Calculated properties

monoclinic YInN2 [Pm, monoclinic] was studied in PBEsol, where its average Y-site bond length (6 nearest neighbors) equals 2.385 Å.